Computed values

crystal  symmetry  case  method  result
SnBrF  Pnma  -  r2SCAN+rVV10  highest zone-centre vibrational wavenumber excluding the longitudinal-optical (LO) shift 339 cm⁻¹
TlHfS2  No. 194  -  r2SCAN  calculated band gap E_g 0.00 eV
NbSeS  No. 8  -  r2SCAN  cell volume per atom 21.8 Å³/atom
YCoO3  No. 167  spin-paired calculation  r2SCAN+U  cell volume per atom 10.2 Å³/atom
Na3BaSrN  P3m1  -  PBEsol, harmonic  lowest zone-centre optic phonon wavenumber calculated with PBEsol (negative when imaginary) 20 cm⁻¹; ω_max(Γ) (PBEsol, no NAC) 330 cm⁻¹; PBEsol frequency of the softest cell-doubling mode (negative values denote imaginary modes) 8 cm⁻¹; PBEsol minimum phonon frequency ω_min (negative if imaginary, otherwise set to 0) 0 cm⁻¹; PBEsol highest phonon frequency ω_max 363 cm⁻¹; PBEsol mean phonon frequency ⟨ω⟩ 119 cm⁻¹
CaAuAsO4  Cmcm  -  DD-r2SCANH with spin-orbit coupling  calculated band gap E_g 3.23 eV
PtAlSi  No. 216  wavelength: 633, thickness: 10  PBE  minimum plasma energy over polarizations 6.98 eV; optical reflectivity at a wavelength of 633 nm 43 %; quasi-static Q_LSPR (−ε_1/ε_2) at 633 nm 0.50; L* value 61; CIELAB red–green component 12; colour coordinate b* -5
Cs2SrP2O7  No. 15  -  r2SCAN  static ε_r 7.7
Y2ScTc  No. 62  -  PBEsol  average linear CTE at 300 K from full quasi-harmonic PBEsol calculations 9.0 10⁻⁶/K; proportion of the expansion from γ > 0 modes offset by γ < 0 modes at 300 K in PBEsol 0.0 %
KTl3  No. 194  -  r2SCAN  formation energy from the elements -0.11 eV/atom
CuMgAuO4  Imma  temperature: 300  Boltzmann equation in PET-MAD, on a structure that the potential relaxed and DFT didn't  coherence (tunnelling) conductivity normalised to total κ_L at 300 K (BTE, MLIP force constants) 2 %; relative weight of the four-phonon channel in the scattering of phonons that carry heat, from MLIP-based Boltzmann transport at 300 K 9 %; phonon mean free path at which the normalized cumulative κ_L reaches 0.5 (BTE with an MLFF, T = 300 K) 46.8 nm
Sr2NbO3N  Cc  -  r2SCAN+rVV10  density ρ 5.28 g cm⁻³; crystal binding energy relative to isolated atoms 6.15 eV/atom